* monoclinic Zr₂SeS₃ [C2/m], zirconium interstitial: DFT-HSE06 (+/0) CTL above the VBM 1.33 eV, (+/0) CTL below the CBM 0.01 eV
* orthorhombic BaH₂(100)/cubic KZnF₃(100) heterointerface: r²SCAN+rVV10 with HSE06 band edges (remark: this method missed its lab check) conduction band lineup (film measured from the substrate) -0.31 eV
* V2Co2Au [P4/mbm]: DFT-r2SCAN zz component of the Au electric-field-gradient tensor in its principal axis system 12.2 ×10²¹ V/m², Au-site field-gradient asymmetry parameter 0.00, magnitude of the Au quadrupole coupling constant 161 MHz, highest ν_NQR(Au) 80.5 MHz
* tetragonal chromium gallium nitride Cr₃GaN [P4̄m2]: r²SCAN+SOC MAE/V 0.19 MJ/m³, magnetocrystalline energy 0.024 meV per magnetic atom
* grumiplucite (Bi₂HgS₄): r²SCAN+SOC (remark: The undoped crystal's own electrons and holes change the coefficient by 10 μV/K or more up to 10¹⁸ per cm³ at 900 K, and the second set's often at heavier doping and lower temperature too. Those values hang on the gap, and on giving electrons and holes the same relaxation time. r2SCAN usually makes a gap too narrow. HSE06 gives these bands a gap of 1.35 eV) Seebeck coeff. (intrinsic, 3rd most conductive direction, 900 K) 42 uV/K
* wolframite-type ScTaO4 [P2/c], Ti on Ta's site, in the growth that favours it most: r²SCAN with HSE06 band edges (remark: further charges may be stable) ΔEf(q = +3) with the Fermi energy at the VBM -0.76 eV, ΔEf(q = +2) with the Fermi energy at the VBM 0.02 eV
* monoclinic In₂TeSe₂ [C2/m], p-type conduction: HSE06+SOC S (300 K, doping 1e+21 cm⁻³) -4 uV/K
* Ca5Sb2As [Pnma]: r²SCAN+rVV10 Ca–As nearest-neighbor distance 2.92 Å, Ca–Sb nearest-neighbor distance 3.20 Å
* Bi4VTe7 [P-3m1]: r²SCAN+rVV10 TC 75 K
* orthorhombic Mo-Ir-Zn compound MoIr₂Zn₂ [Cmmm]: DFT-r2SCAN zz component of the Mo electric-field-gradient tensor in its principal axis system 1.81 ×10²¹ V/m², Mo-site field-gradient asymmetry parameter 0.53, magnitude of the Mo quadrupole coupling constant 0.961 MHz, highest ν_NQR(Mo) 0.275 MHz, zz component of the Ir electric-field-gradient tensor in its principal axis system 14.2 ×10²¹ V/m², Ir-site field-gradient asymmetry parameter 0.23
* monoclinic Ni-Pt compound Ni₇Pt₅ [C2/m]: DFT-r2SCAN ⟨q_Bader⟩(Ni) 0.30 e, ⟨q_Bader⟩(Pt) -0.41 e
* rhombohedral Ir-Cu compound Ir₂Cu₃ [R3̄m]: DFT-r2SCAN zz component of the Ir electric-field-gradient tensor in its principal axis system 4.48 ×10²¹ V/m², Ir-site field-gradient asymmetry parameter 0.00, magnitude of the Ir quadrupole coupling constant 88.4 MHz, highest ν_NQR(Ir) 44.2 MHz
* Sr2YRuO6 [P21/c], neutral Ru vacancy, Ru-rich: DFT-r2SCAN ΔEf without atomic relaxation 12.67 eV
* tetragonal silver gold germanide Ag₃Au₄Ge [I4/mmm], 197Au Mössbauer spectroscopy: DFT-r2SCAN ΔEQ(Au) -0.75 mm/s, zz component of the Au electric-field-gradient tensor in its principal axis system -6.21 ×10²¹ V/m², Au-site field-gradient asymmetry parameter 0.96
* cubic Mg₆GeO₈ [Fm3̄m], magnesium antisite on the germanium site, in the growth that favours it most: r²SCAN with HSE06 band edges (remark: further charges may be stable) defect formation energy E^f for a mid-gap Fermi level 1.82 eV
* Ba2HgAsP [Cmc21]: r²SCAN+rVV10 zz component of the Hg electric-field-gradient tensor in its principal axis system -17.3 ×10²¹ V/m², Hg-site field-gradient asymmetry parameter 0.94, magnitude of the Hg quadrupole coupling constant 162 MHz, highest ν_NQR(Hg) 92.0 MHz